As2 Cd2 Mg1 (space group I41/acd, No. 142)
functional: r2SCAN+rVV10
K_0: 56 GPa

Ir1 Ru2 Si2 Zn1 (space group P-3m1, No. 164)
functional: r2SCAN
K_0: 268 GPa

HfSF (space group P213)
functional: r2SCAN
remark: the magnetic order is undecided
total magnetic moment per atom: 0.33 μ_B/atom

Li4 O5 W1 (space group P-1, No. 2)
functional: r2SCAN+U
total magnetic moment per atom: 0.00 μ_B/atom

MgPd5Te2 (space group I4/mmm)
functional: PBEsol
shear modulus of elasticity: 27 GPa
Young's modulus E: 67 GPa

Ba1 P1 Pd1 (space group P21/c, No. 14)
functional: r2SCAN+rVV10
shear modulus of elasticity: 28 GPa
Young's modulus E: 74 GPa

Al1 In1 Mg1 S4 (space group I-4, No. 82)
functional: G0W0 with spin-orbit coupling
calculated E_gap: 4.35 eV

BaMn2As2 (space group I4/mmm), (001) surface
functional: r2SCAN
γ_surf: 0.63 J m⁻²

Cd2InAsS2 (space group Imm2), (100) surface
functional: r2SCAN
γ_surf: 0.51 J m⁻²

Na1 O2 Tl1 (space group R-3m, No. 166)
functional: r2SCAN
density: 8.02 g/cc
energy above the lowest-energy combination of other phases: -151 meV per atom
cohesive energy per atom: 3.42 eV/atom

Cu4 Si1 Zn3 (space group R-3m, No. 166)
functional: r2SCAN
cell volume per atom: 12.3 Å³ per atom

B4 C31 Si28 (space group P-43m, No. 215)
functional: r2SCAN
total magnetic moment per atom: 0.00 μ_B/atom